Relaxed structures from a DFT study of In2O3 (Ia-3); bixbyite-type structure, in tension along [110]

They can include metastable forms, forms that only their symmetry keeps from distorting, and reference structures, such as a clean host or a free molecule. Many lattices were held, and may come from another functional.

The crystal (In2O3), relaxed in r2SCAN with its tensile strain held at 1% and its other strains free:
{"group": "C2/c", "cell": {"a": 14.32, "b": 10.126, "c": 10.193, "beta": 134.62}, "sites": [["In", "4c", 0.25, 0.25, 0], ["In", "4d", 0.25, 0.25, 0.5], ["In", "4e", 0, 0.0334, 0.25], ["In", "4e", 0, 0.4654, 0.75], ["In", "8f", 0.0338, 0.2508, 0.0342], ["In", "8f", 0.2495, 0.0002, 0.7156], ["O", "8f", 0.1098, 0.1177, 0.9556], ["O", "8f", 0.1104, 0.3821, 0.2653], ["O", "8f", 0.1176, 0.1546, 0.5074], ["O", "8f", 0.1181, 0.3444, 0.7282], ["O", "8f", 0.1543, 0.1103, 0.272], ["O", "8f", 0.1543, 0.3911, 0.0367]]}

The crystal (In2O3), relaxed in r2SCAN with its tensile strain held at 2.5% and its other strains free:
{"group": "C2/c", "cell": {"a": 14.255, "b": 10.073, "c": 10.247, "beta": 134.07}, "sites": [["In", "4c", 0.25, 0.25, 0], ["In", "4d", 0.25, 0.25, 0.5], ["In", "4e", 0, 0.0326, 0.75], ["In", "4e", 0, 0.4643, 0.25], ["In", "8f", 0.0337, 0.252, 0.5345], ["In", "8f", 0.2488, 0.0005, 0.2149], ["O", "8f", 0.1098, 0.1174, 0.4562], ["O", "8f", 0.1112, 0.3819, 0.7664], ["O", "8f", 0.1173, 0.1546, 0.0068], ["O", "8f", 0.1184, 0.3429, 0.2292], ["O", "8f", 0.1536, 0.1106, 0.7712], ["O", "8f", 0.1536, 0.3926, 0.5364]]}

The crystal (In2O3), relaxed in r2SCAN with its tensile strain held at 5% and its other strains free:
{"group": "C2/c", "cell": {"a": 14.153, "b": 9.985, "c": 10.342, "beta": 133.17}, "sites": [["In", "4a", 0, 0, 0], ["In", "4b", 0, 0.5, 0], ["In", "4e", 0, 0.219, 0.25], ["In", "4e", 0, 0.2873, 0.75], ["In", "8f", 0.2161, 0.249, 0.714], ["In", "8f", 0.2485, 0.0036, 0.9653], ["O", "8f", 0.0942, 0.1316, 0.7318], ["O", "8f", 0.0975, 0.3669, 0.4573], ["O", "8f", 0.1326, 0.1392, 0.2304], ["O", "8f", 0.1336, 0.3551, 0.0359], ["O", "8f", 0.1382, 0.4096, 0.769], ["O", "8f", 0.1389, 0.0951, 0.506]]}

The crystal (In2O3), relaxed in r2SCAN with its tensile strain held at 7.5% and its other strains free:
{"group": "C2/c", "cell": {"a": 14.059, "b": 9.898, "c": 10.442, "beta": 132.31}, "sites": [["In", "4a", 0, 0, 0], ["In", "4b", 0, 0.5, 0], ["In", "4e", 0, 0.221, 0.25], ["In", "4e", 0, 0.2889, 0.75], ["In", "8f", 0.2161, 0.2485, 0.7135], ["In", "8f", 0.248, 0.0051, 0.9651], ["O", "8f", 0.0936, 0.1313, 0.7301], ["O", "8f", 0.0986, 0.3665, 0.4583], ["O", "8f", 0.1327, 0.1396, 0.232], ["O", "8f", 0.1344, 0.3529, 0.0353], ["O", "8f", 0.1372, 0.4119, 0.7672], ["O", "8f", 0.1385, 0.0944, 0.5057]]}

The crystal (In2O3), relaxed in r2SCAN with its tensile strain held at 10% and its other strains free:
{"group": "C2/c", "cell": {"a": 13.967, "b": 9.816, "c": 10.544, "beta": 131.47}, "sites": [["In", "4c", 0.25, 0.25, 0], ["In", "4d", 0.25, 0.25, 0.5], ["In", "4e", 0, 0.0261, 0.75], ["In", "4e", 0, 0.46, 0.25], ["In", "8f", 0.0324, 0.2562, 0.5348], ["In", "8f", 0.2471, 0.0021, 0.2134], ["O", "8f", 0.1097, 0.1163, 0.4593], ["O", "8f", 0.1145, 0.3805, 0.7713], ["O", "8f", 0.1176, 0.1561, 0.0061], ["O", "8f", 0.1212, 0.3363, 0.2349], ["O", "8f", 0.1489, 0.1095, 0.7662], ["O", "8f", 0.1493, 0.3992, 0.5344]]}

The crystal (In2O3), relaxed in r2SCAN with its tensile strain held at 12.5% and its other strains free:
{"group": "C2/c", "cell": {"a": 13.884, "b": 9.732, "c": 10.65, "beta": 130.65}, "sites": [["In", "4c", 0.25, 0.25, 0], ["In", "4d", 0.25, 0.25, 0.5], ["In", "4e", 0, 0.0218, 0.25], ["In", "4e", 0, 0.4586, 0.75], ["In", "8f", 0.0324, 0.2571, 0.0359], ["In", "8f", 0.247, 0.0028, 0.7135], ["O", "8f", 0.1095, 0.1163, 0.9599], ["O", "8f", 0.1153, 0.3797, 0.2728], ["O", "8f", 0.1186, 0.157, 0.5079], ["O", "8f", 0.123, 0.3344, 0.7382], ["O", "8f", 0.1468, 0.1081, 0.2639], ["O", "8f", 0.1474, 0.4015, 0.0337]]}

The crystal (In2O3), relaxed in r2SCAN with its tensile strain held at 17.5% and its other strains free:
{"group": "C2/c", "cell": {"a": 13.721, "b": 9.601, "c": 10.833, "beta": 128.83}, "sites": [["In", "4c", 0.25, 0.25, 0], ["In", "4d", 0.25, 0.25, 0.5], ["In", "4e", 0, 0.0025, 0.75], ["In", "4e", 0, 0.4547, 0.25], ["In", "8f", 0.0387, 0.2544, 0.5522], ["In", "8f", 0.2478, 0.0062, 0.2146], ["O", "8f", 0.1076, 0.1168, 0.4613], ["O", "8f", 0.1163, 0.3765, 0.7786], ["O", "8f", 0.1244, 0.1629, 0.0208], ["O", "8f", 0.1324, 0.3341, 0.2554], ["O", "8f", 0.1404, 0.1016, 0.7591], ["O", "8f", 0.1433, 0.4044, 0.5364]]}

The crystal (In2O3), relaxed in r2SCAN with its tensile strain held at 16.25% and its other strains free:
{"group": "C2/c", "cell": {"a": 13.766, "b": 9.622, "c": 10.799, "beta": 129.35}, "sites": [["In", "4c", 0.25, 0.25, 0], ["In", "4d", 0.25, 0.25, 0.5], ["In", "4e", 0, 0.0099, 0.25], ["In", "4e", 0, 0.456, 0.75], ["In", "8f", 0.0354, 0.2561, 0.0442], ["In", "8f", 0.2477, 0.0047, 0.7144], ["O", "8f", 0.1084, 0.1166, 0.9607], ["O", "8f", 0.116, 0.3776, 0.2762], ["O", "8f", 0.1225, 0.1603, 0.5157], ["O", "8f", 0.1285, 0.3332, 0.7484], ["O", "8f", 0.1421, 0.1041, 0.2598], ["O", "8f", 0.1443, 0.4042, 0.0345]]}

The crystal (In2O3), relaxed in r2SCAN with its tensile strain held at 15% and its other strains free:
{"group": "C2/c", "cell": {"a": 13.807, "b": 9.657, "c": 10.755, "beta": 129.82}, "sites": [["In", "4c", 0.25, 0.25, 0], ["In", "4d", 0.25, 0.25, 0.5], ["In", "4e", 0, 0.0153, 0.75], ["In", "4e", 0, 0.4571, 0.25], ["In", "8f", 0.0337, 0.2568, 0.5397], ["In", "8f", 0.2472, 0.0039, 0.2137], ["O", "8f", 0.1089, 0.1163, 0.4604], ["O", "8f", 0.1159, 0.3784, 0.7749], ["O", "8f", 0.1207, 0.1587, 0.0119], ["O", "8f", 0.126, 0.3333, 0.2438], ["O", "8f", 0.1439, 0.1058, 0.7611], ["O", "8f", 0.1456, 0.4033, 0.5341]]}

The crystal (In2O3), relaxed in PBEsol with its tensile strain held at 1% and its other strains free:
{"group": "C2/c", "cell": {"a": 14.318, "b": 10.126, "c": 10.192, "beta": 134.62}, "sites": [["In", "4c", 0.25, 0.25, 0], ["In", "4d", 0.25, 0.25, 0.5], ["In", "4e", 0, 0.0335, 0.75], ["In", "4e", 0, 0.4652, 0.25], ["In", "8f", 0.0339, 0.2508, 0.5343], ["In", "8f", 0.2495, 0.0002, 0.2155], ["O", "8f", 0.1099, 0.1177, 0.4558], ["O", "8f", 0.1105, 0.3821, 0.7653], ["O", "8f", 0.1176, 0.1544, 0.0073], ["O", "8f", 0.118, 0.3445, 0.2283], ["O", "8f", 0.1542, 0.1104, 0.7719], ["O", "8f", 0.1542, 0.391, 0.5366]]}

The crystal (In2O3), relaxed in PBEsol with its tensile strain held at 2.5% and its other strains free:
{"group": "C2/c", "cell": {"a": 14.251, "b": 10.074, "c": 10.246, "beta": 134.06}, "sites": [["In", "4c", 0.25, 0.25, 0], ["In", "4d", 0.25, 0.25, 0.5], ["In", "4e", 0, 0.0326, 0.75], ["In", "4e", 0, 0.4641, 0.25], ["In", "8f", 0.0338, 0.252, 0.5347], ["In", "8f", 0.2488, 0.0005, 0.2148], ["O", "8f", 0.1099, 0.1174, 0.4565], ["O", "8f", 0.1113, 0.3819, 0.7665], ["O", "8f", 0.1172, 0.1543, 0.0065], ["O", "8f", 0.1184, 0.343, 0.2293], ["O", "8f", 0.1535, 0.1109, 0.7711], ["O", "8f", 0.1536, 0.3924, 0.5364]]}

The crystal (In2O3), relaxed in PBEsol with its tensile strain held at 5% and its other strains free:
{"group": "C2/c", "cell": {"a": 14.147, "b": 9.987, "c": 10.34, "beta": 133.16}, "sites": [["In", "4c", 0.25, 0.25, 0], ["In", "4d", 0.25, 0.25, 0.5], ["In", "4e", 0, 0.031, 0.75], ["In", "4e", 0, 0.4624, 0.25], ["In", "8f", 0.0334, 0.2537, 0.5349], ["In", "8f", 0.248, 0.0009, 0.2139], ["O", "8f", 0.11, 0.1168, 0.4577], ["O", "8f", 0.1124, 0.3815, 0.7682], ["O", "8f", 0.117, 0.1545, 0.0056], ["O", "8f", 0.1191, 0.3406, 0.2309], ["O", "8f", 0.1522, 0.1112, 0.7697], ["O", "8f", 0.1524, 0.3948, 0.5359]]}

The crystal (In2O3), relaxed in PBEsol with its tensile strain held at 7.5% and its other strains free:
{"group": "C2/c", "cell": {"a": 14.044, "b": 9.904, "c": 10.438, "beta": 132.28}, "sites": [["In", "4c", 0.25, 0.25, 0], ["In", "4d", 0.25, 0.25, 0.5], ["In", "4e", 0, 0.0288, 0.75], ["In", "4e", 0, 0.461, 0.25], ["In", "8f", 0.033, 0.2551, 0.5351], ["In", "8f", 0.2474, 0.0014, 0.2135], ["O", "8f", 0.1099, 0.1164, 0.4587], ["O", "8f", 0.1135, 0.381, 0.7698], ["O", "8f", 0.117, 0.1548, 0.0054], ["O", "8f", 0.12, 0.3384, 0.2326], ["O", "8f", 0.1507, 0.111, 0.7682], ["O", "8f", 0.151, 0.397, 0.5352]]}

The crystal (In2O3), relaxed in PBEsol with its tensile strain held at 10% and its other strains free:
{"group": "C2/c", "cell": {"a": 13.95, "b": 9.824, "c": 10.539, "beta": 131.43}, "sites": [["In", "4c", 0.25, 0.25, 0], ["In", "4d", 0.25, 0.25, 0.5], ["In", "4e", 0, 0.026, 0.75], ["In", "4e", 0, 0.4597, 0.25], ["In", "8f", 0.0326, 0.2563, 0.5353], ["In", "8f", 0.2471, 0.002, 0.2134], ["O", "8f", 0.1097, 0.1162, 0.4595], ["O", "8f", 0.1145, 0.3802, 0.7712], ["O", "8f", 0.1175, 0.1553, 0.006], ["O", "8f", 0.1213, 0.3365, 0.2348], ["O", "8f", 0.149, 0.1102, 0.7664], ["O", "8f", 0.1495, 0.3992, 0.5344]]}

The crystal (In2O3), relaxed in PBEsol with its tensile strain held at 12.5% and its other strains free:
{"group": "C2/c", "cell": {"a": 13.866, "b": 9.741, "c": 10.645, "beta": 130.61}, "sites": [["In", "4c", 0.25, 0.25, 0], ["In", "4d", 0.25, 0.25, 0.5], ["In", "4e", 0, 0.0222, 0.75], ["In", "4e", 0, 0.4584, 0.25], ["In", "8f", 0.0324, 0.2572, 0.5359], ["In", "8f", 0.247, 0.0026, 0.2135], ["O", "8f", 0.1095, 0.1161, 0.4602], ["O", "8f", 0.1153, 0.3793, 0.7726], ["O", "8f", 0.1183, 0.1559, 0.0074], ["O", "8f", 0.1228, 0.3346, 0.2376], ["O", "8f", 0.1471, 0.109, 0.7644], ["O", "8f", 0.1477, 0.4014, 0.5336]]}

The crystal (In2O3), relaxed in PBEsol with its tensile strain held at 17.5% and its other strains free:
{"group": "C2/c", "cell": {"a": 13.695, "b": 9.618, "c": 10.824, "beta": 128.76}, "sites": [["In", "4c", 0.25, 0.25, 0], ["In", "4d", 0.25, 0.25, 0.5], ["In", "4e", 0, 0.0031, 0.75], ["In", "4e", 0, 0.4543, 0.25], ["In", "8f", 0.0393, 0.254, 0.5529], ["In", "8f", 0.2477, 0.0062, 0.2142], ["O", "8f", 0.1077, 0.1161, 0.4615], ["O", "8f", 0.1164, 0.3762, 0.7793], ["O", "8f", 0.1238, 0.1617, 0.0199], ["O", "8f", 0.1325, 0.3344, 0.2552], ["O", "8f", 0.1412, 0.1027, 0.7602], ["O", "8f", 0.1438, 0.4035, 0.537]]}

The crystal (In2O3), relaxed in PBEsol with its tensile strain held at 16.25% and its other strains free:
{"group": "C2/c", "cell": {"a": 13.744, "b": 9.635, "c": 10.789, "beta": 129.29}, "sites": [["In", "4c", 0.25, 0.25, 0], ["In", "4d", 0.25, 0.25, 0.5], ["In", "4e", 0, 0.0099, 0.75], ["In", "4e", 0, 0.4554, 0.25], ["In", "8f", 0.0362, 0.2557, 0.5456], ["In", "8f", 0.2476, 0.0046, 0.2141], ["O", "8f", 0.1085, 0.116, 0.461], ["O", "8f", 0.1161, 0.3773, 0.7768], ["O", "8f", 0.122, 0.1592, 0.0152], ["O", "8f", 0.1288, 0.3335, 0.2485], ["O", "8f", 0.1426, 0.1051, 0.7606], ["O", "8f", 0.1448, 0.4035, 0.5352]]}

The crystal (In2O3), relaxed in PBEsol with its tensile strain held at 15% and its other strains free:
{"group": "C2/c", "cell": {"a": 13.787, "b": 9.665, "c": 10.746, "beta": 129.76}, "sites": [["In", "4c", 0.25, 0.25, 0], ["In", "4d", 0.25, 0.25, 0.5], ["In", "4e", 0, 0.0155, 0.25], ["In", "4e", 0, 0.4567, 0.75], ["In", "8f", 0.0339, 0.2569, 0.0402], ["In", "8f", 0.2473, 0.0036, 0.7138], ["O", "8f", 0.109, 0.116, 0.9607], ["O", "8f", 0.1159, 0.3781, 0.2749], ["O", "8f", 0.1202, 0.1575, 0.5111], ["O", "8f", 0.126, 0.3334, 0.7434], ["O", "8f", 0.1444, 0.1068, 0.2619], ["O", "8f", 0.1456, 0.4032, 0.0339]]}

The crystal (In2O3), relaxed in RPBE with its tensile strain held at 1% and its other strains free:
{"group": "C2/c", "cell": {"a": 14.625, "b": 10.349, "c": 10.412, "beta": 134.61}, "sites": [["In", "4c", 0.25, 0.25, 0], ["In", "4d", 0.25, 0.25, 0.5], ["In", "4e", 0, 0.0339, 0.75], ["In", "4e", 0, 0.465, 0.25], ["In", "8f", 0.0343, 0.2507, 0.5346], ["In", "8f", 0.2496, 0.0002, 0.2152], ["O", "8f", 0.1106, 0.1169, 0.4562], ["O", "8f", 0.1112, 0.3828, 0.7662], ["O", "8f", 0.1168, 0.1548, 0.0059], ["O", "8f", 0.1172, 0.3445, 0.2282], ["O", "8f", 0.1544, 0.1109, 0.7714], ["O", "8f", 0.1545, 0.3901, 0.5377]]}

The crystal (In2O3), relaxed in RPBE with its tensile strain held at 2.5% and its other strains free:
{"group": "C2/c", "cell": {"a": 14.554, "b": 10.306, "c": 10.466, "beta": 134.05}, "sites": [["In", "4c", 0.25, 0.25, 0], ["In", "4d", 0.25, 0.25, 0.5], ["In", "4e", 0, 0.0331, 0.75], ["In", "4e", 0, 0.464, 0.25], ["In", "8f", 0.0342, 0.2516, 0.5348], ["In", "8f", 0.249, 0.0005, 0.2145], ["O", "8f", 0.1106, 0.1165, 0.4568], ["O", "8f", 0.112, 0.3826, 0.7676], ["O", "8f", 0.1166, 0.1551, 0.0053], ["O", "8f", 0.1175, 0.3433, 0.2292], ["O", "8f", 0.1537, 0.111, 0.7706], ["O", "8f", 0.154, 0.3911, 0.5377]]}

The crystal (In2O3), relaxed in RPBE with its tensile strain held at 5% and its other strains free:
{"group": "C2/c", "cell": {"a": 14.44, "b": 10.234, "c": 10.56, "beta": 133.14}, "sites": [["In", "4a", 0, 0, 0], ["In", "4b", 0, 0.5, 0], ["In", "4e", 0, 0.2185, 0.25], ["In", "4e", 0, 0.2875, 0.75], ["In", "8f", 0.2154, 0.2489, 0.7137], ["In", "8f", 0.2489, 0.003, 0.9649], ["O", "8f", 0.0937, 0.1322, 0.7303], ["O", "8f", 0.0972, 0.3659, 0.4578], ["O", "8f", 0.1333, 0.1392, 0.2309], ["O", "8f", 0.1347, 0.3573, 0.0377], ["O", "8f", 0.1373, 0.4085, 0.7692], ["O", "8f", 0.1383, 0.0944, 0.5047]]}

The crystal (In2O3), relaxed in RPBE with its tensile strain held at 7.5% and its other strains free:
{"group": "C2/c", "cell": {"a": 14.329, "b": 10.165, "c": 10.657, "beta": 132.24}, "sites": [["In", "4c", 0.25, 0.25, 0], ["In", "4d", 0.25, 0.25, 0.5], ["In", "4e", 0, 0.0292, 0.75], ["In", "4e", 0, 0.4615, 0.25], ["In", "8f", 0.0337, 0.2539, 0.5352], ["In", "8f", 0.2478, 0.0017, 0.2132], ["O", "8f", 0.1105, 0.1155, 0.4585], ["O", "8f", 0.1146, 0.3816, 0.7717], ["O", "8f", 0.1166, 0.1563, 0.0047], ["O", "8f", 0.1191, 0.34, 0.2327], ["O", "8f", 0.1507, 0.1101, 0.7673], ["O", "8f", 0.1518, 0.3942, 0.5375]]}

The crystal (In2O3), relaxed in RPBE with its tensile strain held at 10% and its other strains free:
{"group": "C2/c", "cell": {"a": 14.232, "b": 10.101, "c": 10.759, "beta": 131.38}, "sites": [["In", "4c", 0.25, 0.25, 0], ["In", "4d", 0.25, 0.25, 0.5], ["In", "4e", 0, 0.0261, 0.75], ["In", "4e", 0, 0.4606, 0.25], ["In", "8f", 0.0335, 0.2544, 0.5354], ["In", "8f", 0.2477, 0.0024, 0.213], ["O", "8f", 0.1103, 0.1153, 0.4591], ["O", "8f", 0.1158, 0.3807, 0.774], ["O", "8f", 0.1173, 0.1573, 0.0058], ["O", "8f", 0.1205, 0.3389, 0.2354], ["O", "8f", 0.1487, 0.1086, 0.7651], ["O", "8f", 0.1503, 0.3956, 0.5373]]}

The crystal (In2O3), relaxed in RPBE with its tensile strain held at 12.5% and its other strains free:
{"group": "C2/c", "cell": {"a": 14.141, "b": 10.04, "c": 10.862, "beta": 130.53}, "sites": [["In", "4c", 0.25, 0.25, 0], ["In", "4d", 0.25, 0.25, 0.5], ["In", "4e", 0, 0.0209, 0.75], ["In", "4e", 0, 0.4594, 0.25], ["In", "8f", 0.0344, 0.2539, 0.5381], ["In", "8f", 0.2479, 0.0036, 0.213], ["O", "8f", 0.1098, 0.1151, 0.459], ["O", "8f", 0.1169, 0.3796, 0.7771], ["O", "8f", 0.1187, 0.1585, 0.0085], ["O", "8f", 0.1229, 0.3382, 0.2401], ["O", "8f", 0.146, 0.1067, 0.762], ["O", "8f", 0.1489, 0.3965, 0.5383]]}

The crystal (In2O3), relaxed in RPBE with its tensile strain held at 15% and its other strains free:
{"group": "C2/c", "cell": {"a": 14.049, "b": 10.022, "c": 10.954, "beta": 129.6}, "sites": [["In", "4c", 0.25, 0.25, 0], ["In", "4d", 0.25, 0.25, 0.5], ["In", "4e", 0, 0.0113, 0.25], ["In", "4e", 0, 0.4586, 0.75], ["In", "8f", 0.0395, 0.2506, 0.0494], ["In", "8f", 0.248, 0.0064, 0.7126], ["O", "8f", 0.1083, 0.1155, 0.9587], ["O", "8f", 0.1179, 0.3768, 0.2822], ["O", "8f", 0.1212, 0.1613, 0.5149], ["O", "8f", 0.1289, 0.3408, 0.7514], ["O", "8f", 0.1433, 0.1026, 0.26], ["O", "8f", 0.1476, 0.396, 0.0424]]}

The crystal (In2O3), relaxed in RPBE with its tensile strain held at 14.37% and its other strains free:
{"group": "C2/c", "cell": {"a": 14.075, "b": 10.016, "c": 10.935, "beta": 129.86}, "sites": [["In", "4c", 0.25, 0.25, 0], ["In", "4d", 0.25, 0.25, 0.5], ["In", "4e", 0, 0.0149, 0.75], ["In", "4e", 0, 0.4588, 0.25], ["In", "8f", 0.0371, 0.252, 0.5441], ["In", "8f", 0.2482, 0.0052, 0.213], ["O", "8f", 0.1091, 0.1153, 0.4587], ["O", "8f", 0.1177, 0.3779, 0.7805], ["O", "8f", 0.1203, 0.16, 0.0123], ["O", "8f", 0.1263, 0.3393, 0.2465], ["O", "8f", 0.1439, 0.1043, 0.7599], ["O", "8f", 0.1479, 0.3965, 0.5405]]}

The crystal (In2O3), relaxed in RPBE with its tensile strain held at 13.75% and its other strains free:
{"group": "C2/c", "cell": {"a": 14.097, "b": 10.023, "c": 10.911, "beta": 130.09}, "sites": [["In", "4c", 0.25, 0.25, 0], ["In", "4d", 0.25, 0.25, 0.5], ["In", "4e", 0, 0.0173, 0.75], ["In", "4e", 0, 0.4589, 0.25], ["In", "8f", 0.0361, 0.2529, 0.5419], ["In", "8f", 0.248, 0.0045, 0.2129], ["O", "8f", 0.1093, 0.1152, 0.4589], ["O", "8f", 0.1175, 0.3784, 0.7791], ["O", "8f", 0.1195, 0.1594, 0.0106], ["O", "8f", 0.1252, 0.3388, 0.2443], ["O", "8f", 0.1448, 0.1052, 0.7608], ["O", "8f", 0.148, 0.3967, 0.5393]]}
